corundum (aluminium oxide), C_Al-O_i pair, defect charge +1, C1 point symmetry | RPBE at r²SCAN's lattice | mean distance from C to 4 O neighbours (for the defect's C) 1.415 Å | bond length O-C (the 2nd shortest at the defect) 1.408 Å
monoclinic hafnium dioxide (P21/c), C_i, defect charge +4, C1 point symmetry | HSE06 at r²SCAN's lattice (remark: the structure may be metastable in r2SCAN) | mean distance from C to 4 O neighbours (for the defect's C) 1.394 Å